First-principles data

DFT-PBEsol gives a substitutional tungsten impurity at the titanium site (W_Ti) (site 5 of 5) in rhombohedral Hf2ZrTi5N8 (hafnium zirconium titanium nitride) in R3m (6.67% W) an electronic density of states near the Fermi level (within about 0.4 eV) of 0.379 states/eV per atom. vdW-DF3-opt2 gives Fe substituting for Co in YCo2Si2 in I4/mmm (25% Fe) an electronic density of states near the Fermi level (within about 0.4 eV) of 0.567 states/eV per atom. hybrid DFT (HSE06) predicts that a neutral cobalt-on-gold antisite defect (Co_Au) in cubic Zr-Co-Au compound ZrCo4Au in F-43m (24-atom cell, from the pure elements) (remark: doubtful: it includes the strain energy of another functional's geometry) has a defect formation enthalpy ΔHf of 0.64 eV. DFT (r2SCAN) predicts that rhombohedral Sr2ScBiO6 (strontium scandium bismuth oxide) in R-3 has a V/N of 13.8 Å3/atom. r²SCAN+D3(BJ) predicts that a substitutional titanium impurity at the mercury site (Ti_Hg) in wurtz-stannite Cu2HgSiSe4 (1 in 4) has a total spin moment per cell of 1.928 μ_B and a largest atomic spin magnetic moment of 1.524 μ_B. r²SCAN+D3(BJ) gives monoclinic TiNbS4 (titanium niobium sulfide) in P2/m a V/N of 19.1 Å3/atom. TPSSh predicts that trigonal CsMnCrF6 (cesium manganese chromium fluoride) in P312 has a calculated width of the largest electronic gap close to EF of 3.628 eV, a calculated HOMO-LUMO energy gap ΔEHL of 3.628 eV and a largest atomic spin magnetic moment of 4.635 μ_B. rMS-RPBEl predicts that a substitutional silicon impurity at the arsenic site (Si_As) in hexagonal Ba2Ag2AsSb in P-6m2 (1 in 4) has a ΔE_sub of 1.58 eV. DFT-PBEsol gives a substitutional palladium impurity at the iridium site (Pd_Ir) in cubic V-Ir compound VIr3 in Pm-3m (1 in 24) a cell parameter a of 3.795 Å, a doped-site bond distance d_avg, averaged over the 12 nearest neighbours of 2.699 Å and a volume change per atom of 0.084 %. DFT-PBEsol predicts that the (101) surface plane of tetragonal LaCoSb2 (lanthanum cobalt antimonide) in P4/nmm (8.0 Å film) has an E_vac − EF of 4.15 eV. PBE0 predicts that a substitutional aluminum impurity at the vanadium site (Al_V) in orthorhombic TiVO4 (titanium vanadium oxide) in Pca21 (1 in 8) (remark: doubtful: the cell isn't fully relaxed) has a calculated width of the largest electronic gap close to EF of 3.189 eV, a calculated HOMO-LUMO energy gap ΔEHL of 3.189 eV, a total spin moment per cell of 6 μ_B and a largest atomic spin magnetic moment of 0.807 μ_B. HISS+SOC gives a 2D slab of GeTe (remark: doubtful) an electron affinity of 3.35 eV. hybrid DFT (HSE06) gives the (100) tetragonal Rh-Al compound Rh3Al surface in I4/mmm (7.6 Å film) an E_vac − EF of 4.86 eV. optB86b-vdW gives a neutral oxygen interstitial defect (O_i) in orthorhombic PBr5 in Pbcm (48-atom cell, Br-rich) (remark: doubtful: it includes the strain energy of another functional's geometry) a defect formation enthalpy ΔHf of 0.80 eV. DFT (LDA) gives the (010) orthorhombic Ag-Cu compound AgCu5 surface in Cmmm (10.9 Å film) an E_vac − EF of 4.79 eV. DFT-PBEsol predicts that a substitutional bromine impurity at the chlorine site (Br_Cl) in tetragonal Cs2MgMnCl6 (cesium magnesium manganese chloride) in I4/mmm (1 in 18) has a total spin moment per cell of 15 μ_B and a largest atomic spin magnetic moment of 4.445 μ_B. hybrid DFT (HSE06) gives a substitutional lutetium impurity at the tin site (Lu_Sn) (site 1 of 2) in rhombohedral SnS2 (tin sulfide) in R-3m (1 in 12) a calculated width of the largest electronic gap close to EF of 1.815 eV, a calculated HOMO-LUMO energy gap ΔEHL of 0.000 eV, a total spin moment per cell of 1 μ_B and a largest atomic spin magnetic moment of 0.124 μ_B. In the lab, undoped SnS2 (P-3m1) shows a band gap of 2.28 eV (single crystal, 300 K, indirect, XPS and IPES). evGW0@r²SCAN gives a substitutional hydrogen impurity at the oxygen site (H_O) (5-fold site) in orthorhombic YAlO3 (yttrium aluminum oxide) in Pnma (8.33% H) a calculated width of the largest electronic gap close to EF of 4.520 eV and a calculated HOMO-LUMO energy gap ΔEHL of 2.012 eV. DFT (r2SCAN) predicts that RbCdInI5Br in P1 has an elastic-constant Debye temperature TD of 97.85 K. r²SCAN+rVV10 predicts that triclinic Ta-Nb-W compound TaNbW4 in P-1 has a calculated band gap Eg of 0.00 eV. BLYP gives a substitutional platinum impurity at the palladium site (Pt_Pd) (site 1 of 5) in tetragonal MgPd14Sb (magnesium palladium antimonide) in P4/mmm (1 in 28) an electronic density of states near the Fermi level (within about 0.4 eV) of 1.159 states/eV per atom. hybrid DFT (HSE06) gives the (001) surface of Nb4GeSe8 in F-43m (10.4 Å film) a calculated minimum direct band gap of 0.746 eV. DFT (r2SCAN) gives Nb5Cr in Cmmm an electronic density of states near the Fermi level (within about 0.4 eV) of 1.203 states/eV per atom. PET-OMAD-S (machine-learned potential) predicts that hexagonal Mg-Sc-Au compound MgScAu2 in P63/mmc has a Hill-averaged shear modulus GH of 39.29 GPa, an isotropic Young's modulus in the Voigt–Reuss–Hill (VRH) scheme of 104.8 GPa, a C11 of 159.8 GPa, a C12 of 74.54 GPa, a C13 of 68.72 GPa and a C33 of 204.3 GPa. r²SCAN+D3(BJ)-ATM gives trigonal Ga8TeSe6S in P3m1 a calculated width of the largest electronic gap close to EF of 0.858 eV and a calculated HOMO-LUMO energy gap ΔEHL of 0.858 eV. DFT-PBEsol gives the (110) surface of Zr2FePd in P4/mmm (9.0 Å film) an electronic density of states near the Fermi level (within about 0.2 eV) of 0.863 states/eV per atom, a spin polarization around the Fermi energy of -1.19 % and a largest atomic spin magnetic moment of 0.670 μ_B. DFT (r2SCAN) predicts that the (100) monoclinic Pd-Au-Cu compound Pd4Au2Cu5 surface in C2/m (12.8 Å film) has an avg. NN distance rNN of 2.588 Å, a slab thickness between the outermost nuclei of 11.81 Å and a minimum atomic pair distance r_min of 2.444 Å. PET-OMat-S (machine-learned potential) gives trigonal RbMgCrBr6 (rubidium magnesium chromium bromide) in P312 a C44 of 5.31 GPa, a ν (Hill average) of 0.290, a longitudinal wave speed cL in a polycrystal of 2.626 km s⁻¹, a transverse elastic wave velocity in the polycrystal of 1.428 km s⁻¹ and an elastic-constant Debye temperature TD of 145.5 K. hybrid DFT (HSE06) predicts that a substitutional magnesium impurity at the copper site (Mg_Cu) in khatyrkite (Al2Cu) (12.5% Mg) (remark: doubtful: the k-mesh, or the interpolation on it, may be too coarse) has an electronic density of states near the Fermi level (within about 0.4 eV) of 0.285 states/eV per atom. HISS predicts that a 2D slab of monoclinic Hf3TiS3Se5 in Pm (1 layer) has an ionization energy of 6.50 eV. DFT-PBEsol gives monoclinic NaLiMn3Te4 (sodium lithium manganese telluride) in Cm a D_calc of 4.750 g/cm3, an avg. NN distance rNN of 2.731 Å, a cell parameter a of 16.65 Å, a unit-cell parameter b of 4.335 Å, a unit-cell parameter c of 7.682 Å and a β (conventional cell) of 117.2 degrees. SevenNet-l3i5+D3(BJ) (machine-learned potential) predicts that a substitutional nitrogen impurity at the carbon site (N_C) in rhombohedral Y2CS in R-3m (1 in 7) has a ΔE_sub of -2.80 eV.